Simulation summary

Q: What does rev-vdW-DF2//r2SCAN+rVV10 give for the reaction [C5HF6O2]* + HfCl4 → Cl* + [C5HF6O2]HfCl3 at a full inhibitor layer of hexafluoroacetylacetone (enol) (bound by Hhfac + NH2* → C5HO2F6* + NH3; 1.7 per nm²), less one molecule per cell, on a-Si3N4 with 4.3 NH2/nm² and 4.3 NH/nm² (supercell area of 1.16 nm²) (remark: not checked against measurements; its edge-sharing tetrahedra may be unusually reactive; one patch of a glass that a learned potential made; other bonds change too; the slab has a lower form)?
A: The final-state energy with products adsorbed, relative to reactants at infinite separation is -1.04 eV and the ΔE, separated reactants → separated products is -0.05 eV.

Task: estimate the rev-vdW-DF2 result for the reaction CH3CH(CH2)NC* → CH3C(CH2)NC* + H* on Ni(111) (remark: not checked against measurements).
Answer: ΔE_rxn (species adsorbed separately) -0.30 eV

Q: What does optB88-vdW//rev-vdW-DF2 give for MoO2(acac)(a) → MoO2(a) + acac(a) on molybdenum(110) (acac: acetylacetonate) (remark: this method puts whole depositions too far uphill)?
A: The ΔE_rxn (species adsorbed separately) is -0.49 eV.

Task: estimate the optB88-vdW//rev-vdW-DF2 result for the reaction cyclo[CH2CH2CH2CH2CH2CH2]* → cyclo[CH2CH2CH2CH2CH2CH]* + H* on N/Ti-terminated TiN(100) (remark: not checked against measurements).
Answer: ΔE_rxn (species adsorbed separately) 1.00 eV

Q: What does r2SCAN+rVV10//rev-vdW-DF2 give for the elementary step C2H6* → 2CH3* on the Ir(111) surface (remark: not checked against measurements)?
A: The ΔE_rxn (species adsorbed separately) is -0.06 eV.

Task: estimate the RPBE//rev-vdW-DF2 result for the reaction Al(N(CH3)2)F* → AlF* + N(CH3)2* on Al/Ni-terminated NiAl(110) (remark: this method puts whole depositions too far uphill).
Answer: ΔE_rxn (species adsorbed separately) 0.91 eV

Q: What does rev-vdW-DF2 give for Ta(CO)2(a) → Ta(CO)(a) + CO(a) at the Al-terminated Al3Ta(110) surface (remark: this method puts whole depositions too far uphill)?
A: The ΔE_rxn (species adsorbed separately) is 0.92 eV.

Q: What does rev-vdW-DF2 give for *RhHCl2 → *RhCl2 + *H on the Al/Rh-terminated RhAl(110) facet (remark: this method puts whole depositions too far uphill)?
A: The ΔE_rxn (species adsorbed separately) is -0.31 eV.

Task: estimate the RPBE//r2SCAN+rVV10 result for the etch step (*O)2SnF2 + HCl(g) → (*O)SnClF2 + *OH (HCl breaking the Sn-O back bond; once the site has reacted with 1 HF; Sn in place of the reacting Si atom; the site also has a dative bond to *OH) on OH-terminated SiO2(101) (α-cristobalite, single silanols, 4.9 OH nm⁻²) (in-plane cell area of 1.63 nm²) (remark: not checked against measurements).
Answer: ΔE_rxn (separated reactants → product, best site found) -0.79 eV

Task: estimate the optB88-vdW//rev-vdW-DF2 result for the H-transfer step from adsorbed CH3C(C)OH to the Ru(0001) surface, CH3C(C)OH* → CH3C(C)O* + H* (remark: not checked against measurements).
Answer: ΔE_rxn (species adsorbed separately) -0.16 eV

Task: estimate the optB88-vdW//rev-vdW-DF2 result for the reaction WHCp2* → WCp2* + H* on W(110) (remark: this method puts whole depositions too far uphill).
Answer: ΔE_rxn (species adsorbed separately) -0.13 eV

Task: estimate the HSE06-D3(BJ)//r2SCAN+rVV10 result for the reaction [C6H6N]* + MoO2Cl2 → Cl* + [C6H6N]MoO2Cl at a full inhibitor layer of aniline (bound by aniline + OH* → C6H6N* + H2O; 4.3 per nm²), less one molecule per cell, on a-InGaZnO4 (6.9 OH/nm²) (supercell area of 1.16 nm²) (remark: not checked against measurements; one patch of a glass that a learned potential made; the slab has a lower form).
Answer: ΔE, separated reactants → separated products 0.85 eV

Task: estimate the r2SCAN+rVV10//rev-vdW-DF2 result for the surface reaction TiCl4* + AlCl3* → AlCl4* + TiCl3* on the Al-terminated γ-TiAl(110) surface (remark: this method puts whole depositions too far uphill; the energy of spin polarization is rev-vdW-DF2's; the slab's lower magnetic state isn't used).
Answer: ΔE_rxn (species adsorbed separately) 0.81 eV

Task: estimate the r2SCAN+rVV10//rev-vdW-DF2 result for cyclo[CH2CH2CH2CH2CH2CH2CH2CH]_ads → cyclo[CH2CH2CH2CH2CH2CH2CHCH]_ads + H_ads at the rhodium (111) surface (remark: not checked against measurements; the slab's lower magnetic state isn't used).
Answer: ΔE_rxn (species adsorbed separately) -0.62 eV

Task: estimate the r2SCAN on r2SCAN+rVV10 geometries result for the reaction Sc-O + H2O → Sc-OH + H-O of one molecule with one Sc-O bond in amorphous phase of Sc2O3 (at one 2.11 Å bond picked for a low transition state and for a low product, with the attacked Sc bonded to 6 O, and the leaving O to 4 Sc at angles of 101°, 104° and 113° to the bond) (remark: the same calculation in r2SCAN+rVV10 missed its lab check on reaction energies; a learned potential made the glass; other bonds change too; the search is unsure in glasses with a metal; the attacked bond doesn't fully break).
Answer: overall reaction energy from the free gas molecule and guest-free glass to the product (negative if downhill) -0.69 eV

Task: estimate the optB88-vdW//rev-vdW-DF2 result for the reaction MoH* + H* → Mo* + H2* on Mo/N-terminated β-Mo2N(001) (remark: this method puts whole depositions too far uphill).
Answer: ΔE_rxn (species adsorbed separately) 0.48 eV

Task: estimate the RPBE//rev-vdW-DF2 result for the dissociation of adsorbed C6H6 into adsorbed cyclo[CCHCHCHCHCH] and adsorbed H on Co(0001) (remark: not checked against measurements).
Answer: ΔE_rxn (species adsorbed separately) 0.62 eV

Task: estimate the RPBE//rev-vdW-DF2 result for the CH3CNCH2* → CH3CNCH* + H* step on the Ni-terminated δ-Ni2Si(100) slab (axes b < a < c) (remark: not checked against measurements).
Answer: ΔE_rxn (species adsorbed separately) 0.42 eV

Task: estimate the HSE06-D3(BJ)//r2SCAN+rVV10 result for the etch step (*Si)2SnCl2 → the surface without it + SnCl2(g) (SnCl2 leaving; once the site has reacted with 1 Cl2; Sn in place of the reacting Si atom) on Si(100)-2×1 with the dangling bond of every dimer atom saturated by one Cl (in-plane cell area of 1.18 nm²) (remark: r2SCAN+rVV10 missed its lab check on desorption; includes the strain of a crowded layer).
Answer: ΔE for the reaction giving separated products 1.20 eV

Task: estimate the rev-vdW-DF2//r2SCAN+rVV10 result for the etch step *CuF + *F → CuF2(g) (the Cu is an adatom, and takes F from the terrace) on Cu(111) with 4.6 F per nm² on its terrace (0.88 nm² cell) (remark: not checked against measurements).
Answer: reaction energy with the products still adsorbed -0.48 eV

Task: estimate the HSE06-D3(BJ)//r2SCAN+rVV10 result for the reaction GeH3* → GeH* + H2(g) (elimination from an adsorbed fragment; the group's H leaves with one of its own H atoms) at two bonded surface atoms (Ge-GeH3 and Ge-H) on H-terminated Si(110) except at the reaction site (surface supercell of 1.25 nm²) (remark: not checked against measurements; the surface rearranged as it relaxed).
Answer: overall reaction energy, products separated 1.56 eV, ΔEr to the adsorbed product state, prior to desorption 1.40 eV and energy cost of desorbing the gaseous product from the surface 0.16 eV

Task: estimate the RPBE//rev-vdW-DF2 result for adsorbed Si2H6 + adsorbed Cl → adsorbed SiH3SiH2 + adsorbed HCl on Si-terminated tetragonal WSi2(112) (remark: not checked against measurements).
Answer: ΔE_rxn (species adsorbed separately) 0.57 eV

Task: estimate the RPBE//rev-vdW-DF2 result for the dissociation of adsorbed SiN into adsorbed N and Si on Si-terminated tetragonal MoSi2(112) (remark: not checked against measurements; the surface itself rearranges).
Answer: ΔE_rxn (species adsorbed separately) -0.04 eV

Task: estimate the rev-vdW-DF2 on r2SCAN+rVV10 geometries result for the reaction Si-O + H2 → Si-H + H-O of one molecule with one Si-O bond in porous organosilicate glass (SiCOH) with two methyl groups to three Si (modelled as Si27C18O45H54) (mean over 3 typical bonds) (remark: the same calculation in r2SCAN+rVV10 missed its lab check on reaction energies; the glass is a bond-switching model).
Answer: overall reaction energy from the free gas molecule and guest-free glass to the product (negative if downhill) 1.22 eV